Compound; Case; Functional; Remark; ²⁹Si isotropic hyperfine coupling constant [MHz]; b(²⁹Si) (A∥ = a + 2b) [MHz]
diamond cubic Si; (H_{i}–Ge_{Si}) defect complex, charge 0, spin 1/2, about C3v symmetry, nucleus: Si with 4 Si at 2.36 Å, 4.46 Å from the atom with the most spin, mean of 3 alike; DD-PBE0 on HSE06 geometries; "this charge is never the stable one; probably depends on the cell's size; the isotropic part lacks core polarization"; -9.69; -0.26